Calculated properties

r2SCAN+SOC run on Hf8C5N3 (R-3m), neutral Hf vacancy (next to 3 C and 3 N), 32-atom cell finished: average DOS within approximately ±0.4 eV of the Fermi level = 0.113 states/eV per atom